Simulation summary

AlSb (F-43m) at a substitutional Si doping level of 5.4×10²⁰ cm⁻³ (Sb-site dopant fraction x = 3.12%), regular array of uncharged dopant atoms, r2SCAN+rVV10-optimized cell of the undoped host, spin-orbit effects omitted by TASK on r2SCAN geometries (remark: the same calculation in HSE06 missed its lab check) => calculated change in E_g on adding as many holes to the undoped host in jellium 0.019 eV, hole effective mass from the plasma frequency (undoped host in jellium, same p) 0.410 m₀, unscreened intraband plasma energy ħω_p of the undoped host cell charged with an equal number of holes in jellium 1.34 eV